{"compound": "the reaction CHCC* → CH* + C2* on Al/Ir-terminated IrAl(110)", "method": "r2SCAN+rVV10//rev-vdW-DF2", "remark": "not checked against measurements", "energy change of the surface reaction, each species adsorbed on its own [eV]": -0.42}
{"compound": "solid Ru(C7H4BrO2)(acac)2 (C7H4BrO2 has SMILES O=c1ccc(Br)ccc1[O-])", "system": "P21 molecular crystal, primitive cell of 2 formula units", "method": "rev-vdW-DF2", "⟨Ru–O⟩ [Å]": 2.007, "minimum intermolecular O–H distance [Å]": 2.35, "shortest C···C contact between neighboring molecules [Å]": 3.24, "minimum intermolecular O–C distance [Å]": 3.03, "minimum intermolecular Ru–C distance [Å]": 4.19}
{"compound": "the gas-phase dissociation CFClBr2 → CFBr2 + Cl", "method": "B2GP-PLYP-D3(BJ)//ωB97X-D3(BJ)", "remark": "not checked against measurements", "D_0 [eV]": 3.09}
{"compound": "gas-phase reaction Ir(tfac)3 → Ir(tfac)2 + tfac", "system": "tfac: trifluoroacetylacetonato", "method": "r2SCAN-D4//PBE0-D3(BJ)", "remark": "not checked against measurements", "ΔH_diss(298 K) of the bond [kJ mol⁻¹]": 327.0}